Calculated properties

With r2SCAN+rVV10, we obtain for Nd2RhSi3 in P6/mmm a volume of 20.5 Å³/atom.
Calculations on TaReSi in Ima2 with r²SCAN yield an adsorption energy of H by r2SCAN of -1.08 eV.
With r²SCAN, we obtain for a (112) slab of TiTa2Mo in Immm a work function of 4.71 eV.
Calculations on Zr5NbC5 in C2/m with r2SCAN, for its lowest face yield a surface energy of 1.58 J/m² and a work function of 3.30 eV.
With GGA-PBEsol, we obtain for MoCr47C48 in P-62m a net magnetic moment of 0.00 μB/atom.
Calculations on Be7ZnSn8Sb16 in I-4 with HSEsol yield a density of 5.69 g/cm³ and an energy above competing phases of 3 meV/atom.
With r²SCAN, we obtain for InGaO3 in Ibca a calculated band gap of 2.03 eV. In the lab, InGaO3 (β-Ga2O3 type, C2/m) shows a band gap of 3.3 eV (approximate).
Calculations on BiBr2F in Immm with r2SCAN+D4 yield a bulk modulus of 21 GPa.